{"compound": "α-cristobalite SiO2(101) with 4.9 single silanols per nm²", "system": "etch step (*O)SiCl3 + HCl(g) → *OH + SiCl4(g) (HCl breaking the last Si-O back bond; once the site has reacted with 2 HCl), 1.63 nm² cell", "method": "rev-vdW-DF2//r2SCAN+rVV10", "remark": "not checked against measurements", "adsorption energy before reaction (negative if bound) [eV]": -0.48, "reaction energy (from the separated reactants to the separated products) [eV]": 0.40, "reaction energy (from the separated reactants to the adsorbed products, before desorption) [eV]": 0.06, "desorption energy of the gaseous product [eV]": 0.35}